First-principles data

r2SCAN meta-GGA predicts that rhenium at the coincidence-lattice interface between the (110) face of Mo and the (0001) face of Ti (one impurity atom per 1.05 nm², near-coincidence match of 15:14 surface cells, in-plane rotation 0.4°, misfit accommodated by straining the titanium 1.4% and -0.6%) (remark: this method missed its lab check; an idealized interface, with no sites tried inside the Ti; the partner has distorted; a lower, rearranged form isn't counted; may depend strongly on the coverage; the host has moments that may be an artifact) has a Rice-Wang change in cleavage work per impurity atom (negative when embrittling), impurity left on the Mo side of the cleaved interface of 1.51 eV and a change in work of separation per unit area (solute on the Mo fracture surface) of 0.23 J m-2. PBEsol on r2SCAN geometries predicts that Re in solid solution in ScAl in Pm$\bar{3}$m (chemical potentials bounded by the elemental phases or spontaneous vacancy formation, competing compounds not considered) (remark: the same calculation in r2SCAN missed its lab check) has an equilibrium E$_a$ for Al-vacancy-assisted diffusion from the ground-state site, Sc-rich of 3.50 eV and a Q (V_Al mechanism, equilibrium, Al-rich, from the most stable site) of 4.44 eV. PBEsol on HSE06 geometries predicts that the (C$_\text{Si}$ + Ti$_\text{Si}$) complex in β-trisilicon tetranitride (charge +1, spin 1/2, about C1 symmetry, nucleus: C with 3 N at 1.36 to 1.39 Å, part of the defect, 2.6 Å from the atom with the most spin) has a ¹³C Fermi contact term a of 0.19 MHz, a ¹³C anisotropic hyperfine parameter b (A∥ = a + 2b) of 0.74 MHz and a Voronoi spin population of the atom of 0.000 electrons. rev-vdW-DF2 gives HCOOH(a) → HCO(a) + OH(a) on Ir(111) precovered with 2.9 × 10¹⁴ CH$_2$CHCH$_2$/cm² (1.03 nm² of surface per periodic cell) (remark: not checked against measurements) an energy of reaction with all species adsorbed separately of -0.04 eV.